DFT results

| Compound | Symmetry | Case | Theory | Remark | Result |
|---|---|---|---|---|---|
| ZrSi2 | Cmcm | dissolved Os, rich limits set by the pure elements or spontaneous vacancies, ignoring other compounds | PBEsol on r²SCAN geometries | the same calculation in r2SCAN missed its lab check; this route is in doubt | equilibrium Ea for Zr-vacancy-assisted diffusion from the ground-state site, Zr-rich 10.63 eV; equilibrium activation energy Q for diffusion via Zr vacancies in the Si-rich limit, measured from its lowest-energy site 6.07 eV |
| hexagonal ZrB₂ (zirconium diboride) | P6/mmm, No. 191 | tin impurity atoms dissolved, element-rich limits at μi = μi(pure element) or where a vacancy formation energy reaches zero, other compounds neglected | PBEsol on r²SCAN geometries | the same calculation in r2SCAN missed its lab check; may not be converged with the cell's size; this route is in doubt | equilibrium Ea for Zr-vacancy-assisted diffusion from the ground-state site, Zr-rich 11.81 eV; equilibrium activation energy Q for diffusion via Zr vacancies in the B-rich limit, measured from its lowest-energy site 7.25 eV |
| ZrN | Fm-3m | dissolved Ir, rich limits set by the pure elements or spontaneous vacancies, ignoring other compounds | PBEsol on r²SCAN geometries | the same calculation in r2SCAN missed its lab check | equilibrium Ea for Zr-vacancy-assisted diffusion from the ground-state site, Zr-rich 7.84 eV; equilibrium activation energy Q for diffusion via N vacancies in the Zr-rich limit, measured from its lowest-energy site 3.46 eV; equilibrium activation energy Q for diffusion via Zr vacancies in the N-rich limit, measured from its lowest-energy site 2.53 eV; equilibrium Ea for N-vacancy-assisted diffusion from the ground-state site, N-rich 10.04 eV |